amorphous InGaZnO4 with a low mass density of 5.24 g cm⁻³, In atom (bonded to 4 O; to 5 O without the defect; 2.39 Å from the defect) at an O vacancy (charge +2; the missing O was bonded to 3 In and 1 Zn; nearest metals In at 2.4 Å, In at 2.6 Å, Zn at 2.8 Å, In at 3.2 Å and Zn at 3.3 Å); LAK on r²SCAN geometries (remark: such values missed their lab check, which had only other elements; a learned potential made the glass; includes a lasting rearrangement of the glass); quadrupole coupling C_Q of ¹¹⁵In: -262 MHz
a-In–Ga–Zn–O with cation ratio In:Ga:Zn = 10:1:1, In atom (bonded to 5 O at 2.04 to 2.39 Å), defect-free, melt-quenched sample 1; HSE06 on r²SCAN geometries (remark: such values missed their lab check, which had only other elements; a learned potential made the glass; the sign means little, as η is near 1); quadrupole coupling C_Q of ¹¹⁵In: -88 MHz
a-In2O3, In atom (bonded to 6 O at 2.10 to 2.38 Å), defect-free, melt-quenched sample 4; r²SCAN with semicore states (remark: such values missed their lab check, which had only other elements; a learned potential made the glass; the sign means little, as η is near 1); quadrupole coupling C_Q of ¹¹⁵In: -151 MHz
amorphous In-Zn oxide (In:Zn = 5:1), In atom (bonded to 6 O at 2.15 to 2.27 Å), defect-free, quenched sample 2; r2SCAN (remark: such values missed their lab check, which had only other elements; a learned potential made the glass); quadrupole coupling C_Q of ¹¹⁵In: 142 MHz; field-gradient asymmetry η: 0.45
a-In–Ga–Zn–O with cation ratio In:Ga:Zn = 5:1:3, In atom (bonded to 5 O; 3.80 Å from the defect) at interstitial H (charge -1; as H on metal; nearest metals In at 2.0 Å, In at 2.1 Å, In at 2.3 Å, Zn at 2.8 Å and Ga at 3.4 Å); HSE06 on r²SCAN geometries (remark: such values missed their lab check, which had only other elements; a learned potential made the glass; usually not the lowest form at this charge); quadrupole coupling C_Q of ¹¹⁵In: -166 MHz
a-In–Ga–Zn–O with cation ratio In:Ga:Zn = 4:2:3, In atom (neighbours O at 2.03, 2.14, 2.14 and 2.23 Å; H at 1.86 Å; nearest metal Ga at 3.12 Å; 1.86 Å from the defect) at an O vacancy holding one H (charge +1; as H on metal; the missing O was bonded to 3 In; nearest metals In at 2.0 Å, In at 2.2 Å, In at 2.2 Å, Ga at 3.0 Å and Zn at 3.1 Å); HSE06 on r²SCAN geometries (remark: such values missed their lab check, which had only other elements; a learned potential made the glass); quadrupole coupling C_Q of ¹¹⁵In: 257 MHz; field-gradient asymmetry η: 0.62
amorphous In-Ga-Zn oxide (In:Ga:Zn = 4:1:1), In atom (bonded to 5 O at 2.08 to 2.25 Å), defect-free, quenched sample 1; LAK on r²SCAN geometries (remark: such values missed their lab check, which had only other elements; a learned potential made the glass; the sign means little, as η is near 1); quadrupole coupling C_Q of ¹¹⁵In: -86 MHz
a-In–Ga–Zn–O with cation ratio In:Ga:Zn = 2:1:1, In atom (bonded to 5 O; 3.13 Å from the defect) at interstitial H (charge +1; as a hydroxyl; nearest metals In at 2.5 Å, Ga at 2.7 Å, In at 2.7 Å, In at 2.8 Å and In at 3.1 Å); r2SCAN (remark: such values missed their lab check, which had only other elements; a learned potential made the glass); quadrupole coupling C_Q of ¹¹⁵In: -233 MHz; field-gradient asymmetry η: 0.80